First-principles data

Q: What does r2SCAN+rVV10 give for the reaction N-H* + YCp3 → N-Y(C5H5)2* + CpH (first ligand exchange) on NH₂/NH-terminated β-Si₃N₄(0001) (6.0 and 6.0 nm⁻², respectively) (1.50 nm² cell)?
A: The length of the new Y-N bond in the product is 2.19 Å.